DFT results

Compound & Symmetry & System & Functional & Remark & Result \\
\hline
Pt-Cu compound Pt$_7$Cu & Fm$\bar{3}$m & under uniaxial strain of -2% in the [111] direction & DFT-HSE06 & - & calculated electronic band gap 0.0 eV \\
ordered ScSe$_{0.2}$Te$_{0.8}$ & R$\bar{3}$m & - & DFT-PBEsol & - & lowest Γ-point phonon frequency excluding acoustic modes (imaginary reported as negative) 61.17 cm-1 \\
C$_4$H$_{10}$N$_2$S$_4$ & P2$_1$/c & - & PBE0 & - & calculated direct band gap 2.447 eV \\
cubic SrVO3 & Pm-3m & +6.75% shear strain between [110] and [001] & DFT-HSE06 & doubtful & calculated electronic band gap 0.3 eV \\
Sn$_3$Bi$_6$Te$_{11}$Se & Cm & - & LAK & - & direction-averaged hole mass m$_h$ (harmonic mean) 0.192 m_0 \\
Cs2PdCdBr6 & I4/mmm & - & DFT-PBEsol & - & heat of formation -1.2 eV atom⁻¹ \\
Sb2B3N5 & I-4m2 & - & SCAN+rVV10 & - & average volume per atom 9 Å³/atom \\
Mg$_2$LaSbO$_6$ & R3 & - & DFT-r2SCAN & - & direction-averaged hole mass m$_h$ (harmonic mean) 2.417 m_0; Voigt–Reuss–Hill shear modulus 66.74 GPa; Young's modulus (Voigt–Reuss–Hill average) 170.8 GPa; elastic tensor component C$_{11}$ 248.6 GPa; elastic tensor component C$_{12}$ 103.4 GPa \\
Fe-Co-Pt compound Fe$_3$Co$_4$Pt$_3$ & P3m1 & - & EAM (force field) & - & Voigt–Reuss–Hill shear modulus 49.86 GPa; Young's modulus (Voigt–Reuss–Hill average) 136.9 GPa; elastic tensor component C$_{11}$ 245.9 GPa; elastic tensor component C$_{12}$ 171.4 GPa; elastic tensor component C$_{13}$ 127.4 GPa; elastic tensor component C$_{33}$ 276.7 GPa \\
ordered YTe$_{0.5}$S$_{0.5}$ & R3m & - & SCAN & doubtful: it includes the strain energy of another functional's geometry & heat of formation -1.9 eV atom⁻¹ \\
niobium telluride Nb$_5$Te$_2$ & I4/mmm & biaxial ε$_∥$ = +2%, (001) plane & rev-vdW-DF2 & doubtful & total energy per atom referenced to zero strain 11.18 meV per atom \\
Sb4S2Se3Te & Pm & on the lattice of In4S2Se3Te & rev-vdW-DF2 & - & average nearest-neighbor distance 2.792 Å; mean radius of the first coordination shell around the antimony site 2.849 Å \\
PdIn$_2$Br$_4$Cl$_2$ & I4/mmm & under uniaxial strain of -1% in the [001] direction & DFT-HSE06 & - & calculated electronic band gap 0.8 eV \\
Ni7Al & Fm-3m & - & MEAM (force field) & - & polycrystalline longitudinal elastic wave velocity v$_l$ 5.766 km/s; shear sound speed (polycrystalline) 2.838 km/s; θ$_D$ from elastic constants 423.3 K \\
gallium aluminum phosphide Ga$_2$Al$_5$P$_7$ & R3m & - & DFT-PBEsol & - & m$_e$* 0.34 m_0 \\
BaPbHf2O6 & Pmm2 & +6.75% shear strain between [001] and [010] & DFT-PBEsol & - & average nearest-neighbor distance 2.165 Å; shortest O–X distance (X in the first shell) 2.012 Å; first-shell O bond distance (max.) 2.139 Å \\